Calculated properties

threefold-coordinated Si atom (O_3≡Si•) near the interface of SiO2 on Si(001) (model 2), 2.6 Å into the amorphous SiO2 from interface 1, total charge 0, reaction: Si-H + H′2 → Si-H′ + HH′ / HSE06 (remark: one path at one site in one model; this method missed its lab check) / forward activation energy: 2.79 eV / activation energy of the reverse reaction: 2.74 eV / reaction energy, ΔE: 0.06 eV
regular Si-O bond near the interface of SiO2 on the polar faces of 4H-SiC, 0.1 Å into the amorphous SiO2 from interface 1, the Si face, (0001), of 4H-SiC against SiO2, total charge 0, reaction: Si-O + H2 → Si-H + H-O / HISS (remark: one path at one site in one model; the reactants have a lower arrangement; not checked against measurements) / forward activation energy: 1.42 eV / reaction energy, ΔE: 0.52 eV